We ran r2SCAN on TaAl₃ [I4/mmm, No. 139] (D0_22 structure) and found that its Bader charge of Ta (on the site beside 12 Al) is -1.40 e and its Bader charge of Al (on the site beside 4 Ta and 8 Al) is 0.54 e.
When a surface Ta atom (bonded to 5 N, and to 2 C of the adsorbate; 0.6 Å below the adsorbate-free surface's top heavy atom; one of 2 alike) beside intact adsorbed pyridine on bare cubic TaN(100), distorted (coverage 0.65 per nm²) is calculated with r2SCAN on r2SCAN+rVV10 geometries (remark: the thin slab distorts; the surface is metastable, as it has a lower form), the Q_Bader of Ta (ground state) is 1.85 e, the QTAIM charge of Ta in the presence of the core hole, including the hole's charge is 1.35 e and the initial-state Ta 4f7/2 CLS range over like atoms (max − min) is 0.09 eV.
When a Ta atom (bonded to 6 N at 2.13 to 2.47 Å; 2.1 Å into the electrode from the electrode's outer plane) in a stack of m-phase HfO₂(001) contacted on both sides by TaN(001) is calculated with r2SCAN (remark: one small model of the interface; the stack has a lower, rebuilt form), the topological (Bader) charge of Ta in the ground state is 1.75 e.